{"compound": "InGa3As2Sb2", "space_group": "P3m1", "system": "+2.4% biaxial strain in the (0001) plane, other dimensions held", "method": "PET-MAD-S 1.6 (machine-learned potential)", "remark": "without LO-TO splitting", "highest zone-center phonon frequency [cm-1]": 243}
{"compound": "ZrTa2C3", "space_group": "P-3m1", "system": "+3.6% biaxial strain in the (0001) plane", "method": "LDA (VWN)", "density of states within about 0.4 eV of the Fermi level [states/eV per atom]": 0.292}
{"compound": "HfCo6Ge6", "space_group": "P6/mmm", "system": "+1% uniaxial strain along [11-20]", "method": "PBEsol", "mean transverse strain [%]": -0.215}
{"compound": "CaCdGeSe3", "space_group": "P-6", "method": "PBE", "volume [Å³/atom]": 27}
{"compound": "ordered W0.75Mo0.25Si2", "space_group": "P2/m", "system": "+1.5% biaxial strain in the (010) plane", "method": "PET-MAD-S 1.6 (machine-learned potential)", "volume [Å³/atom]": 14}
{"compound": "Ba2Bi2Se5", "space_group": "P-3m1", "method": "rev-vdW-DF2", "bulk modulus [GPa]": 38}
{"compound": "ordered Ga0.75Al0.25As", "space_group": "P-4m2", "method": "PET-OMAD-S (machine-learned potential)", "remark": "without LO-TO splitting", "highest zone-center phonon frequency [cm-1]": 368}
{"compound": "Pt5B4", "space_group": "P63/mmc", "method": "r²SCAN+rVV10", "density of states within about 0.4 eV of the Fermi level [states/eV per atom]": 0.327}
{"compound": "PbZrO2Se", "space_group": "P4/mmm", "system": "at 7.5 GPa", "method": "PBEsol", "remark": "without LO-TO splitting", "highest zone-center phonon frequency [cm-1]": 486}
{"compound": "KLaHf2O6", "space_group": "Pmm2", "system": "on the lattice of KLaTi2O6", "method": "LDA", "mean distance to the nearest neighbour [Å]": 2.060, "mean distance from the Hf site to its 6 nearest neighbours [Å]": 1.950}
{"compound": "RuCoPtNi", "space_group": "Pmm2", "method": "PBEsol", "remark": "doubtful", "density of states within about 0.2 eV of the Fermi level [states/eV per atom]": 1.251, "mean Fermi velocity [10⁵ m/s]": 2.681, "spin polarisation near the Fermi level [%]": -9.51, "largest spin moment on one atom [μB]": 1.080}
{"compound": "MgCd2PAs", "space_group": "P3m1", "system": "+1.2% uniaxial strain along [11-20]", "method": "WC", "remark": "doubtful: the gap is so narrow that the bands may be crossed or inverted", "theoretical smallest direct gap [eV]": 0.150}
{"compound": "ordered Sn0.25Ge0.75Se", "space_group": "Pm", "method": "LDA (VWN)", "hole mass (harmonic mean over directions) [m_e]": 0.355}
{"compound": "RbAuO2", "space_group": "Cmcm", "system": "+2.4% biaxial strain in the (001) plane, other dimensions held", "method": "PBEsol", "mean distance to the nearest neighbour [Å]": 2.222, "shortest distance from Rb to its first shell of neighbours [Å]": 2.856, "longest distance from Rb to its first shell of neighbours [Å]": 3.050}
{"compound": "HfWO4", "space_group": "P4/mmm", "system": "+3% biaxial strain in the (110) plane, other dimensions held", "method": "RPBE", "density of states within about 0.2 eV of the Fermi level [states/eV per atom]": 0.950, "energy relative to the unstrained cell [meV/atom]": 33.39, "mean in-plane stress, positive in tension [GPa]": 16.58}
{"compound": "FeRu", "space_group": "Pm-3m", "method": "PBEsol", "density [g/cm³]": 10.48, "mean distance to the nearest neighbour [Å]": 2.528, "lattice constant a [Å]": 2.919, "shortest distance from Ru to another atom [Å]": 2.528}